Computed values

According to B3LYP-D4/C-PCM with 12 explicit outer waters, [Co(H2NSO3)(H2O)5]⁺(aq) (octahedral, quartet, ligand bound by 1 amide N; ligand, in any protonation state: sulfamate) has a mean bond length from Co to the ligand's amide N of 2.233 Å, an average Co–OH₂ bond length of 2.133 Å, a number of H-bonds donated by the solute to the outer waters of 9 and a count of accepted hydrogen bonds from outer-sphere water of 4.